First-principles data

Formula & Space group & Case & Method & Remark & Result \\
\hline
C₃H₆N₈O₆ & P1̄ & at 2 GPa & DFT (LDA) & - & electron band mass 5.17 m₀ \\
A-La₂O₃ & - & +2.4% shear strain between [0001] and [1-100] & PET-OMAD-S (machine-learned potential) & doubtful: it relaxed to a cell whose proportions differ from the given one's by over 8% & strain energy 2.110 meV/atom; tangential stress 1.606 GPa \\